When ordered MgS0.5Se0.25Te0.25 (#115) is calculated with PET-OMat-S (machine-learned potential), the elastic constant C44 is 19.70 GPa, the highest zone-centre vibration of the computed cell is 355.2 cm⁻¹, the Poisson's ratio (Hill average) is 0.356, the longitudinal speed of sound in a polycrystal is 4.737 km/s, the transverse speed of sound in a polycrystal is 2.240 km/s and the elastic Debye temperature is 251.4 K. We ran MS0 on ordered RbIn0.5Ga0.5AsH (#156) (periodic 1/1 multilayer) (remark: doubtful: it includes the strain energy of another functional's geometry) and found that its energy of formation is -0.41 eV/atom. When ordered Ta0.5Nb0.5Pd (#51) (periodic 1/1 multilayer) is calculated with revTPSS, the density of states within about 0.4 eV of the Fermi level is 0.713 states/eV per atom. We ran PBEsol+DMFT on a 2D sheet of Co2AsTe2 (two monolayers stacked with a 180° twist, tellurium above cobalt) and found that its calculated band gap is 0.00 eV. When Sc3Pt2 (P-3m1) is calculated with PET-MAD-S 1.6 (machine-learned potential), the shear modulus (Hill average) is 41.08 GPa, the Young's modulus (Hill average) is 109.4 GPa, the elastic constant C11 is 160.2 GPa, the elastic constant C12 is 80.70 GPa, the elastic constant C13 is 84.96 GPa and the elastic constant C33 is 152.9 GPa. We ran PBEsol on FeVNb (#123) (periodic 1/1 multilayer) and found that its net moment is 0.16 μB/atom. When Na2Sr2ZnHgBi2 (P-4m2) (2 + 2 superlattice) is calculated with PBEsol (remark: doubtful: the gap is so narrow that the bands may be inverted), the mean electron mass is 0.18 m_e. When Al2Pt2Rh (#65) is calculated with PBEsol, the energy of formation is -0.89 eV/atom. When MgZnO2 (P3m1) (1 + 1 superlattice) is calculated with M06-SX, the calculated band gap is 3.79 eV. Experimentally, Mg0.5Zn0.5O (alloy) has a band gap of 4.5 eV (film). When ordered Al0.5Ga0.5N (#160) (periodic 1/1 multilayer) is calculated with r2SCAN, the density is 4.742 g/cm³, the mean distance to the nearest neighbour is 1.902 Å, the lattice constant a is 3.137 Å, the lattice constant c is 15.37 Å, the mean distance from Ga to its 4 nearest neighbours is 1.943 Å and the mean distance from Al to its 4 nearest neighbours is 1.900 Å. When Cr2TiTe2Se2 (P21/m) (2 + 2 superlattice) is calculated with PBEsol, the density of states within about 0.4 eV of the Fermi level is 0.624 states/eV per atom, the spin polarisation near the Fermi level is 29.78 % and the largest spin moment on one atom is 3.033 μB. When ZnMgPN3 (#8) (periodic 1/1 multilayer) is calculated with PET-OMat-S (machine-learned potential), the volume is 10.9 Å³/atom. When V2TaZrGe2 (#99) is calculated with PET-OMat-S (machine-learned potential), the energy of formation is -0.53 eV/atom. When Ga3Cu2Sc (#191) is calculated with r2SCAN, the density of states within about 0.4 eV of the Fermi level is 0.284 states/eV per atom. When GaPO4 (#82) is calculated with DSH, the median energy of the optical transitions is 17.82 eV. When CoAlGe (P4/nmm) is calculated with SOGGA11, the density of states within about 0.4 eV of the Fermi level is 0.531 states/eV per atom, the spin polarisation near the Fermi level is 9.66 % and the largest spin moment on one atom is 0.429 μB. When ordered AlSb0.5As0.5 (#65) (periodic 3/3 multilayer) is calculated with r2SCAN, the energy of formation is -0.34 eV/atom. We ran HSE06 on AgAsSe (Pnma) and found that its calculated band gap is 0.00 eV. When ScNaS2 (#156) is calculated with vdW-DF2, the energy of formation is -1.97 eV/atom. We ran PBEsol0 on ordered SrAgBiSe1.5S1.5 (#6) (periodic 1/1 multilayer) and found that its calculated band gap is 2.29 eV. When RhCoMoTa (#47) is calculated with r2SCAN, the energy of formation is -0.12 eV/atom. We ran PBEsol on AuCoCaSiGe (#115) (periodic 4/4 multilayer) and found that its density is 7.689 g/cm³, its mean distance to the nearest neighbour is 2.570 Å, its lattice constant a is 4.086 Å, its lattice constant c is 20.53 Å, its mean distance from Si to its 5 nearest neighbours is 2.410 Å and its mean distance from Ge to its 5 nearest neighbours is 2.481 Å. When Co2Ni3Pt3Al4 (Pm) (1 + 1 superlattice) is calculated with PBEsol, the energy of formation is -0.47 eV/atom. We ran PBEsol on Ti2Ge (I4/mcm) and found that its energy of formation is -0.62 eV/atom.